At the ωB97M-V//ωB97X-D3(BJ) level, gaseous CoCp(CO)(NMe3)⁺ (doublet, cation of: carbonyl(cyclopentadienyl)(trimethylamine)cobalt) shows an electronic energy difference E(quartet) − E(doublet) of 0.46 eV.
At the B2GP-PLYP-D3(BJ)//ωB97X-D3(BJ) level, gaseous Co(MeCp)(C4H6)⁻ (doublet, rearranged, anion of: (butadiene)(methylcyclopentadienyl)cobalt) (remark: a ground state's spin is unsure; spin-contaminated) shows an electronic energy difference E(quartet) − E(doublet) of 0.61 eV.